DFT results

When MoOCl4 adsorbed on bare Rh(111) (0.99 nm² cell) is calculated with r²SCAN+rVV10 (remark: a lower, reacted state exists; r2SCAN+rVV10's magnetism here may be an artefact), the nearest-neighbour distance from the molecule's Mo to surface Rh is 2.55 Å, the nearest-neighbour distance from the molecule's Cl to surface Rh is 2.40 Å, the Δd_max(Mo–Cl)/d_0 upon adsorption is 15 % and the net Bader charge of the adsorbed molecule is -0.68 e.